Simulation summary

compound	symmetry	case	functional	result
MgSc2Hf	P4/mmm	-	SevenNet-0 (machine-learned potential)	C44 15.38 GPa; VRH Poisson's ratio 0.415; isotropic aggregate VP 3.762 km/s; aggregate shear-wave velocity VS 1.436 km/s; Debye temperature ΘD from the average sound velocity 169.4 K
Si11C	Pmm2	Bi_Si center (site 5 of 7), 1 out of 44	mBEEF	theoretical ε(lowest unoccupied) − ε(highest occupied) 0.000 eV